TeV₂ (P4/nmm, #129), N_Te, 1 out of 8; HSE06+D3(BJ); substitution energy: -0.95 eV
Lu₄O₉Sr₃ (R3, #146), Y_Lu (site 3 of 4), 1 out of 8; MACE-MPA-0 (machine-learned potential); substitution energy: 0.29 eV
Cs₂I₄Te (I4/mmm, #139), Sb_Te, 1 out of 4; r²SCAN+D3(BJ) (remark: doubtful: it includes the strain energy of another functional's geometry); substitution energy: 0.04 eV
AuLaSb (P6₃/mmc, #194), As_Sb, 1 out of 12; BLYP+D3(BJ) (remark: doubtful: it includes the strain energy of another functional's geometry); substitution energy: -0.14 eV
CuAl3 (R-3m), Hg substituting for Al (site 1 of 4), 1 in 24; OFR2 (remark: doubtful: it includes the strain energy of another functional's geometry); substitution energy: 0.75 eV
InLaSc (P4/nmm, #129), Sn_In, 1 out of 8; GGA-PBEsol; substitution energy: -0.90 eV
Al₃As₂Ga₃Sb₄ (Pmm2, #25), Si_As, 1 out of 8; HSE (remark: doubtful: it includes the strain energy of another functional's geometry); substitution energy: 1.82 eV
CoSiTi (P6̄2m, #189), Ag_Co, 1 out of 9; r²SCAN+rVV10 (remark: doubtful: it includes the strain energy of another functional's geometry); substitution energy: 1.70 eV